Rh4NiCu (P3m1), -1.6% [0001] uniaxial strain; DFT-PBEsol; lattice constant a: 2.664 Å; lattice constant c: 12.47 Å; density: 11.57 g/cm³; mean distance to the nearest neighbour: 2.566 Å; shortest distance from Ni to its first shell of neighbours: 2.519 Å; longest distance from Ni to its first shell of neighbours: 2.664 Å
Ba2AlNbO6 (Fm-3m), -1% biaxial strain in the (111) plane; DFT-HSE06; lattice constant a: 7.906 Å; density: 6.593 g/cm³; mean distance to the nearest neighbour: 2.128 Å; shortest distance from Ba to its first shell of neighbours: 2.781 Å; longest distance from Ba to its first shell of neighbours: 2.813 Å; strain normal to the (111) plane: 0.482 %